{"compound": "low-density amorphous InGaZnO₄ (4.75 g/cm³)", "system": "O atom (bonded to 1 In, 1 Ga and 2 Zn; 2.68 Å from the defect) at interstitial H (charge -1; as a hydroxyl; nearest metals In at 2.5 Å, Zn at 2.5 Å, In at 2.8 Å, Ga at 2.9 Å and In at 3.0 Å)", "method": "LAK on r2SCAN geometries", "remark": "such values missed their lab check; a learned potential made the glass; metals trap two of the electrons, and in HSE06 such forms are almost never as stable as charge +1", "electric quadrupole coupling constant C_Q of the O-17 nucleus [MHz]": 3.11}